Compound & System & Functional & Remark & Shift of the local bands in cation layer 7 caused by the defect, measured from the Fermi energy [eV] & Shift of the local bands in cation layer 8 caused by the defect, measured from the Fermi energy [eV] \\
\hline
shorted metal-insulator-metal capacitor with RhAl(110) electrodes and a wurtzite AlN(0001) dielectric & 8 cation planes thick, CsCl-type RhAl strained to fit the film, abrupt single-domain model, polarized from bottom to top, with one N vacancy in the outermost layer at the top interface, one per 83 Å², neutral cell, planes counted from the interface that the polarization points away from & r²SCAN+rVV10 & not checked against measurements; the electrode is strained by up to 6.4% & -0.12 & -0.17 \\